Calculated properties

AlMe2Cl adsorbed on bare Si0.5Ge0.5(100), with buckled dimers (p(2×2)), undissociated, 0.82 molecules/nm²
functional: r2SCAN+rVV10
remark: one random arrangement of the alloy; at best metastable, as a reacted form is lower in r2SCAN+rVV10
total Bader charge summed over the adsorbate atoms, net of nuclear charge: -0.05 e
adsorption-induced vacuum level shift: -0.08 eV

Au on Pt's site beside a vacancy of Se in free-standing monolayer 1T-PtSe2
functional: rev-vdW-DF2
remark: depends on the cell's size; a lower bound, as the guest's own compounds aren't counted; not checked against measurements
E^f(q = 0) at the Pt-rich limit, Au chemical potential set by bulk fcc Au: 2.34 eV
E^f(q = 0) at the Se-rich limit, Au chemical potential set by bulk fcc Au: 1.90 eV

Al/Rh-terminated (110) face of RhAl with one bromine atom substituted at a top-layer aluminum site, Br moves off-site on relaxation
functional: rev-vdW-DF2
remark: this method missed its lab check on pure metals
Br-for-Al substitutional energy with μ(Br) = E(HBr, gas) − ½E(H2, gas) and μ(Al) = E(solid Al) per atom: 1.06 eV
ΔE_seg (this site minus the equivalent site at 4.3 Å depth): -4.79 eV

GaN [P63mc, no. 186], boron on the gallium sublattice at a threading mixed dislocation with b = 1/3⟨11-23⟩, 1/3⟨11-23⟩ dislocation on (1-100), line parallel to [0001], energetically preferred core among those found, defect–defect distance along the line 10.4 Å
functional: HSE06 on r2SCAN geometries
remark: the same calculation in r2SCAN missed its lab check in Si; may not be converged with the cell's size; the clean core glided as it trapped holes
defect–dislocation interaction energy, attraction counted as positive, Fermi energy 1 eV above the valence band edge: 2.61 eV
defect–dislocation interaction energy, attraction counted as positive, Fermi energy 2.79 eV above the valence band edge: 2.61 eV

Ga–N bond cleavage in [Ga(OH)3–NH2]⁻ (a cluster model of GaN in alkaline solution) by aqueous HF2⁻, plus 3 explicit H2O, etchant conc. 1 M, route beginning with attachment of the incoming group to the metal
functional: r2SCAN-D4/SMD//B3LYP-D4
remark: this method missed its lab check; the change with temperature is unreliable; continuum solvation is poor at so high a charge; the metal has fewer neighbors than in many solids, so may react far more easily than its film; the metal may hold too few waters; ωB97M-V's barriers on metals are below measured ones
lg(k/s⁻¹) per bond from Eyring theory at 80 °C and c(etchant) = 1 mol/L: 10.0

LuPdGa [Pnma], r2SCAN structure, axes b < a < c
functional: r2SCAN + Boltzmann transport with a constant mean free path
remark: not checked against measurements
[ρ(B) − ρ(0)]/ρ(0) (orbital, B ⊥ J, mean of three axes, Bλ = 100 T nm): 2.4 %
[ρ(B) − ρ(0)]/ρ(0) (orbital, B ⊥ J, mean of three axes, Bλ = 1000 T nm): 51 %
longitudinal orbital magnetoresistance Δρ/ρ at Bℓ = 100 T nm, averaged over three axes: 1.2 %
longitudinal orbital magnetoresistance Δρ/ρ at Bℓ = 1000 T nm, averaged over three axes: 20 %

clean (100) surface of TiN, surface Ti atom (bonded to 5 N, and to Cl of the adsorbate; level with the adsorbate-free surface's top heavy atom; one of 4 alike) beside intact adsorbed TiCl4, surface coverage 0.86 nm⁻²
functional: r2SCAN ΔSCF on r2SCAN+rVV10 geometries
remark: its lab check passed, but had no case like this
Ti 2p3/2 CLS relative to the substrate component: 0.16 eV
initial-state component of the Ti 2p3/2 binding energy shift with respect to the substrate line: 0.21 eV
final-state relaxation term in BE(Ti 2p3/2) − BE(substrate Ti 2p3/2): -0.05 eV

TiN(001)/a-Al2O3/TiN(001) MIM structure with 5.2 added oxygen atoms per nm², O atom (bonded to 3 Al at 1.76 to 2.13 Å; 3.8 Å into the amorphous Al2O3 from the electrode's outer plane) in a stack
functional: LAK ΔSCF on r2SCAN geometries
remark: atoms' shifts narrowly missed their lab check; one small model of the interface; the stack has a lower, rebuilt form; the shift's zero is unsure by a few tenths of an eV
ΔE_B(O 1s) relative to the a-Al2O3 average taken 3–5.5 Å from the metal electrode: -0.23 eV

wurtzite AlN(0001) capacitor with short-circuited Al(110) electrodes, 8 cation layers thick, fcc Al strained to match the film, abrupt interfaces, single domain
functional: r2SCAN+rVV10
remark: not checked against measurements
out-of-plane zero-field polarization of the structure at the film center, relative to the layered hexagonal phase: 135.4 μC/cm2
mid-film electric displacement: 135.5 μC/cm2
mid-film ε_⊥ (vs. bulk clamped to the film's in-plane lattice): 0.1 %
avg. out-of-plane polar cation–anion offset (bulk): 0.59 Å

low-density amorphous structure of InGaZnO4 at 5.24 grams per cubic centimetre, In atom (with a share of the trapped electrons; neighbours O at 2.12, 2.14 and 2.34 Å; nearest metal Zn at 2.82 Å; 1.46 Å from the defect) at an O vacancy (charge 0; the missing O was bonded to 2 In and 2 Zn; nearest metals In at 1.5 Å, Zn at 2.3 Å, In at 2.3 Å, Zn at 3.3 Å and Ga at 3.4 Å)
functional: LAK ΔSCF on r2SCAN geometries
remark: not checked against measurements; a learned potential made the glass
ΔBE(In 3d) relative to the In mean in the defect-free film: 0.09 eV

clean (111) facet of Cu, reaction Hhfac → hfac* + H* (by O-H scission; Hhfac = hexafluoroacetylacetone (enol)), A = 0.88 nm² per cell
functional: RPBE//r2SCAN+rVV10
remark: not checked against measurements
energy of the adsorbed products relative to the separated reactants: 0.81 eV

free pair of neutral sodium and osmium atoms, zero of energy at infinitely separated atoms, lowest electronic state obtained
functional: scalar-relativistic LDA
remark: not checked against measurements; lacks spin-orbit coupling, which matters here
interaction energy at a separation of 1.5 Å: 9.587 eV
interaction energy at a separation of 1.6 Å: 6.288 eV
interaction energy at a separation of 1.8 Å: 1.987 eV
interaction energy at a separation of 2 Å: -0.144 eV
interaction energy at a separation of 2.2 Å: -1.201 eV
interaction energy at a separation of 2.4 Å: -1.668 eV

In-O bond breaking by OH⁻(aq) in In2O3 modeled as an In(OH)F(H2O)-OIn(OH)2(H2O) cluster, 3 extra explicit H2O, [etchant] = 1 M, hydrolysis pathway
functional: ωB97M-V/SMD//B3LYP-D4
remark: this method missed its lab check; the metal has fewer neighbors than in many solids, so may react far more easily than its film; the metal may hold too few waters; ωB97M-V's barriers on metals are below measured ones; forms with a further bridge, which can be much lower, were left out
ΔG‡ at 25 °C (maximum rise in G from the reactants or any prior minimum): 35.3 kJ mol⁻¹
lg(k/s⁻¹) per bond from Eyring theory at 25 °C and c(etchant) = 1 mol/L: 6.6

ordered Hf0.5Zr0.5O2 [Pc, no. 7], Pd_i, ordered phase of the alloy, lowest-energy point on the hopping path
functional: r2SCAN meta-GGA
remark: a rival form or path lies close; not checked against measurements
Ω_rel for q = +2 with E_F at the valence-band maximum: 18.2 Å3
Ω_rel for q = +2 with E_F at the conduction-band minimum: 22.4 Å3

silicon-rich amorphous SiN:H containing 13 at.% hydrogen (modeled as Si52N56H16), reaction Si-N + H2O → Si-OH + H-N of one molecule with one Si-N bond, 3-bond average, typical sites
functional: r2SCAN on r2SCAN+rVV10 geometries
remark: barely checked against measurements; the glass is a bond-switching model; probably about 0.2 eV too low, to judge by coupled cluster on molecules; many such bonds gave no path; at some sites the attacked bond doesn't fully break
E(TS) − E(free molecule) − E(empty glass): 1.55 eV

aqueous GeH2(SiH3)-SiH3, before any attack on the bond shown by the dash
functional: B3LYP-D4/C-PCM
length of the Ge–Si bond to the leaving group: 2.391 Å